DFT results

We ran DFT-PBEsol on hexagonal Zr2RuSi (P63/mmc) and found that its electronic density of states near the Fermi level (within about 0.2 eV) is 0.760 states/eV per atom, its elastic constant C11 is 132.0 GPa, its elastic constant C12 is 136.3 GPa, its elastic constant C13 is 124.5 GPa, its elastic constant C33 is 209.4 GPa and its elastic constant C44 is 68.06 GPa.
We ran DFT-PBEsol on rock-salt RbH (Fm-3m) and found that its elastic constant C44 is 7.66 GPa, its Voigt-Reuss-Hill Poisson ratio ν_VRH is 0.206, its polycrystalline longitudinal elastic wave velocity vl is 2.993 km/s, its transverse sound velocity vt of the polycrystalline aggregate is 1.821 km/s and its θD from the mean sound velocity is 202.1 K.
When Hf2ZrC2N (P-3m1) is calculated with DFT-PBEsol, the formation enthalpy is -1.33 eV atom⁻¹.
When tetragonal MoIrCo2 (P4/mmm) is calculated with DFT-PBEsol, the total magnetic moment per atom is 0.16 Bohr magnetons per atom.